1. MgIrIn2 (space group P42/mnm): r²SCAN crystallographic density Dx 8.49 g/cm3, formation energy with respect to competing phases -48 meV per atom, cohesive energy of the solid 3.79 eV/atom, density of states at the Fermi level 0.22 per eV per atom
2. SrTiTeO6 (space group #149): r²SCAN crystallographic density Dx 4.76 g/cm3, formation energy with respect to competing phases -39 meV per atom, cohesive energy of the solid 5.32 eV/atom
3. TaOS (space group #59): r2SCAN+rVV10 crystallographic density Dx 7.45 g/cm3, cohesive energy of the solid 6.57 eV/atom, density of states at the Fermi level 0.255 per eV per atom
4. MAX-phase Zr2InN: PBE crystallographic density Dx 7.33 g/cm3, formation energy with respect to competing phases -55 meV per atom, cohesive energy of the solid 6.09 eV/atom, density of states at the Fermi level 0.42 per eV per atom; vs measured: density 7.53 g/cm³ (hexagonal, X-ray density)
5. ZrTaN3 (space group Pnma): r²SCAN crystallographic density Dx 9.05 g/cm3, cohesive energy of the solid 7.10 eV/atom
6. titanium diantimonide (TiSb2) (space group #140): r2SCAN+rVV10 crystallographic density Dx 7.53 g/cm3, formation energy with respect to competing phases -50 meV per atom, cohesive energy of the solid 3.95 eV/atom, density of states at the Fermi level 0.18 per eV per atom
7. EuPt2As2 (space group P4/nmm): r²SCAN crystallographic density Dx 11.75 g/cm3, formation energy with respect to competing phases 67 meV per atom, cohesive energy of the solid 4.74 eV/atom, density of states at the Fermi level 0.73 per eV per atom
8. K2Ca3O4 (space group #166): r2SCAN+rVV10 crystallographic density Dx 2.58 g/cm3, cohesive energy of the solid 4.69 eV/atom, density of states at the Fermi level 0.338 per eV per atom
9. LiMgFeV2O8 (space group Cm): r2SCAN+U crystallographic density Dx 3.57 g/cm3, formation energy with respect to competing phases 10 meV per atom
10. Cs7Fe4Te8 (space group #160): r2SCAN+rVV10 crystallographic density Dx 4.65 g/cm3, formation energy with respect to competing phases -17 meV per atom, cohesive energy of the solid 3.24 eV/atom
11. Rb2CrTiCl6 (space group #12): r2SCAN+U+rVV10 crystallographic density Dx 3.08 g/cm3
12. ZrCo4Al (space group #216): r²SCAN crystallographic density Dx 7.52 g/cm3, formation energy with respect to competing phases 79 meV per atom, cohesive energy of the solid 4.96 eV/atom, density of states at the Fermi level 1.18 per eV per atom